Computed values

tetragonal Pt8Sn [I4/mmm] was studied in r²SCAN, where its mean Bader charge (Pt) equals -0.17 e and its mean Bader charge (Sn) equals 1.33 e. orthorhombic BaMgBi3 [Pbcm] was studied in r2SCAN+rVV10, where its mean Bader charge (Ba) equals 1.24 e, its mean Bader charge (Mg) equals 1.51 e and its mean Bader charge (Bi) equals -0.92 e. tetragonal CrNiPdPt [I-4m2] was studied in r²SCAN, where its mean Bader charge (Cr) equals 1.06 e, its mean Bader charge (Ni) equals 0.16 e, its mean Bader charge (Pd) equals -0.38 e and its mean Bader charge (Pt) equals -0.84 e. rhombohedral BaIr2Zn [R-3m] was studied in r²SCAN, where its mean Bader charge (Ba) equals 1.30 e, its mean Bader charge (Ir) equals -0.79 e and its mean Bader charge (Zn) equals 0.29 e. orthorhombic Rb2CaPbBi2 [Ibam] was studied in r2SCAN+rVV10, where its mean Bader charge (Rb) equals 0.73 e, its mean Bader charge (Ca) equals 1.34 e, its mean Bader charge (Pb) equals 0.10 e and its mean Bader charge (Bi) equals -1.45 e. orthorhombic Na2DyWO4(PO4) [Ibca] was studied in r²SCAN, where its mean Bader charge (Na) equals 0.91 e, its mean Bader charge (Dy) equals 2.29 e, its mean Bader charge (W) equals 2.94 e, its mean Bader charge (P) equals 3.88 e and its mean Bader charge (O) equals -1.36 e. Within r²SCAN, Sr2In3Al [P3m1] is found to have a mean Bader charge (Sr) of 1.31 e, a mean Bader charge (In) of -0.79 e and a mean Bader charge (Al) of -0.25 e. Within r²SCAN, orthorhombic Ti3Mo3Ga2 [Pmm2] is found to have a mean Bader charge (Ti) of 1.02 e, a mean Bader charge (Mo) of -0.42 e and a mean Bader charge (Ga) of -0.89 e. orthorhombic LaPd2Cu [Pnma] was studied in r²SCAN, where its mean Bader charge (La) equals 1.53 e, its mean Bader charge (Pd) equals -0.71 e and its mean Bader charge (Cu) equals -0.11 e. Within r2SCAN+rVV10, C13H14FNO2S2Si [P-1] is found to have a mean Bader charge (F) of -0.65 e. Within r²SCAN, cubic MoGe [P213] is found to have a mean Bader charge (Mo) of 0.40 e and a mean Bader charge (Ge) of -0.40 e. rhombohedral CaFeTi(PO4)3 [R3c] was studied in r2SCAN+U, where its mean Bader charge (Ca) equals 1.69 e, its mean Bader charge (Fe) equals 2.09 e, its mean Bader charge (Ti) equals 2.50 e, its mean Bader charge (P) equals 3.91 e and its mean Bader charge (O) equals -1.50 e. rhombohedral Na4La3BiS8 [R-3m] was studied in r2SCAN+rVV10, where its mean Bader charge (Na) equals 0.86 e, its mean Bader charge (La) equals 1.90 e, its mean Bader charge (Bi) equals 1.38 e and its mean Bader charge (S) equals -1.32 e. HfTiRh2Sb2 [Pm] was studied in r²SCAN, where its mean Bader charge (Hf) equals 1.71 e, its mean Bader charge (Ti) equals 1.47 e, its mean Bader charge (Rh) equals -1.36 e and its mean Bader charge (Sb) equals -0.24 e. tetragonal SrCo2B2 [I4/mmm] was studied in r²SCAN, where its mean Bader charge (Sr) equals 1.38 e, its mean Bader charge (Co) equals -0.13 e and its mean Bader charge (B) equals -0.56 e. RbPuSn2Br8 [P-1] was studied in r2SCAN+U, where its mean Bader charge (Rb) equals 0.86 e, its mean Bader charge (Pu) equals 1.96 e, its mean Bader charge (Sn) equals 1.21 e and its mean Bader charge (Br) equals -0.66 e. Within r²SCAN, YNiZn11 [C2/m] is found to have a mean Bader charge (Y) of 1.63 e, a mean Bader charge (Ni) of -0.46 e and a mean Bader charge (Zn) of -0.11 e. tetragonal Zr4NiGe [P4/mcc] was studied in r²SCAN, where its mean Bader charge (Zr) equals 0.79 e, its mean Bader charge (Ni) equals -1.63 e and its mean Bader charge (Ge) equals -1.55 e. orthorhombic CsCuZrTeS2 [Cmcm] was studied in r2SCAN+rVV10, where its mean Bader charge (Cs) equals 0.80 e, its mean Bader charge (Cu) equals 0.30 e, its mean Bader charge (Zr) equals 2.05 e, its mean Bader charge (Te) equals -0.83 e and its mean Bader charge (S) equals -1.16 e. ZrIrCu2 [I4/mmm] was studied in r²SCAN, where its mean Bader charge (Zr) equals 1.70 e, its mean Bader charge (Ir) equals -1.31 e and its mean Bader charge (Cu) equals -0.19 e. orthorhombic Ho2CrS4 [Pca21] was studied in r²SCAN, where its mean Bader charge (Ho) equals 1.97 e, its mean Bader charge (Cr) equals 1.22 e and its mean Bader charge (S) equals -1.29 e. KNdSiSe4 [P21] was studied in r2SCAN+rVV10, where its mean Bader charge (K) equals 0.84 e, its mean Bader charge (Nd) equals 1.90 e, its mean Bader charge (Si) equals 2.27 e and its mean Bader charge (Se) equals -1.25 e. tetragonal Cs2PbF4 [I4/mmm] was studied in r²SCAN, where its mean Bader charge (Cs) equals 0.91 e, its mean Bader charge (Pb) equals 1.56 e and its mean Bader charge (F) equals -0.84 e. Within r2SCAN+rVV10, orthorhombic FrCeCuS3 [Cmcm] is found to have a mean Bader charge (Fr) of 0.83 e, a mean Bader charge (Ce) of 1.92 e, a mean Bader charge (Cu) of 0.48 e and a mean Bader charge (S) of -1.08 e. hexagonal Tm5Tl3 [P63/mcm] was studied in r²SCAN, where its mean Bader charge (Tm) equals 1.27 e and its mean Bader charge (Tl) equals -2.12 e. rhombohedral Ba2TeSe [R3m] was studied in r2SCAN+rVV10, where its mean Bader charge (Ba) equals 1.41 e, its mean Bader charge (Te) equals -1.39 e and its mean Bader charge (Se) equals -1.44 e. Within r²SCAN, LaAsSe3 [Pnma] is found to have a mean Bader charge (La) of 1.84 e, a mean Bader charge (As) of 0.64 e and a mean Bader charge (Se) of -0.83 e. tetragonal Ru2NbSn [I4/mmm] was studied in r²SCAN, where its mean Bader charge (Ru) equals -0.84 e, its mean Bader charge (Nb) equals 1.28 e and its mean Bader charge (Sn) equals 0.39 e. La2PtGa3 [Fmmm] was studied in r²SCAN, where its mean Bader charge (La) equals 1.55 e, its mean Bader charge (Pt) equals -1.49 e and its mean Bader charge (Ga) equals -0.54 e. Ca2Rh2Zn [C2/c] was studied in r²SCAN, where its mean Bader charge (Ca) equals 1.32 e, its mean Bader charge (Rh) equals -1.27 e and its mean Bader charge (Zn) equals -0.10 e. Within r2SCAN+rVV10, RbVS3 [Cmc21] is found to have a mean Bader charge (Rb) of 0.84 e, a mean Bader charge (V) of 1.62 e and a mean Bader charge (S) of -0.82 e. Within r²SCAN, monoclinic La3PdAg [C2/m] is found to have a mean Bader charge (La) of 0.99 e, a mean Bader charge (Pd) of -1.63 e and a mean Bader charge (Ag) of -1.34 e.